First-principles data

r2SCAN predicts that a neutral rhodium vacancy (site 1 of 4) in Rh$_{9}$Fe$_{2}$Mn in P4/mmm, no. 123 (48 atoms/cell) (remark: not the ground state) has a mean outward shift of the defect site's first shell of neighbours of -0.028 Å and a largest shift of a host atom of 0.058 Å.

r2SCAN predicts that neutral titanium on the indium site in InPdTiMg in P4mm, no. 99 (32 atoms per supercell, pure elements as reference) has a formation energy of 0.26 eV.

HSE06 gives Sn$_{3}$Ru$_{4}$Sc in I4/mmm, no. 139 a density of states within about 0.2 eV of the Fermi level of 0.148 states/eV per atom.

r2SCAN gives the (10-10) surface of Hf3RhAu2Al3 in P-62m (11.5 Å film) a density of states within about 0.2 eV of the Fermi level of 0.447 states/eV per atom.

PBEsol gives a (100) film of molybdenum monoboride (MoB) (ca. 8 Å thick, outermost molybdenum exchanged for iron) a work function of 4.61 eV.

r²SCAN+SOC predicts that a neutral Ti-on-Sb antisite in Ti4SiC2Sb in P-6m2 (32-atom cell, from the pure elements) has a formation energy of 0.25 eV.

PBEsol gives ordered Cd$_{0.25}$Hg$_{0.75}$S$_{0.5}$Te$_{0.5}$(11-20) surface in R3m, no. 160 (film thickness 10.9 Å) a surface energy of 0.15 J/m2.

r2SCAN gives neutral silicon on the aluminum site in Al$_{4}$IrCaSi$_{2}$ in P4/mmm, no. 123 (32 atoms/cell) a mean outward shift of the defect site's first shell of neighbours of -0.012 Å and a largest shift of a host atom of 0.077 Å.

PBEsol gives Ag4Cu5 in P3m1 a formation energy of 0.11 eV/atom.

r²SCAN+rVV10 gives a substitutional antimony impurity at the molybdenum site in D019 Co$_{3}$Mo in P6$_{3}$/mmc, no. 194 (1-in-6 replacement) a density of states within about 0.4 eV of the Fermi level of 0.765 states/eV per atom, a spin polarisation near the Fermi level of -14.05 %, a net spin moment of the cell of 10.66 μB and a largest spin moment on one atom of 0.825 μB.

MACE-MPA-0 (machine-learned potential) gives MoNb$_{5}$(010) surface in Cmmm, no. 65 (film thickness 6.8 Å) a surface energy of 2.15 J/m2.

PET-OMAD-S (machine-learned potential) gives ordered Hf$_{0.25}$Zr$_{0.75}$PtPd$_{2}$ in I4/mmm, no. 139 a volume of 15.7 Å³/atom.

PBEsol predicts that ordered Sn$_{0.5}$Ge$_{0.5}$Se$_{2}$(101) surface in P-42c, no. 112 (film thickness 15.1 Å) has an ionization potential of 5.10 eV.

HSE06 gives the (100) surface of Rh5Pt2 in I4/mmm (5.4 Å film) (remark: doubtful: it includes the strain energy of another functional's geometry) a surface energy of 2.37 J/m2.

PBEsol predicts that Ag$_{4}$Au$_{3}$Mg$_{2}$ in C2/m, no. 12 has a mean distance from Ag to its 12 nearest neighbours of 2.880 Å.

r2SCAN gives Co2Ru4Ni6Cu3 in C2/m a magnetic moment of 0.47 μB/atom.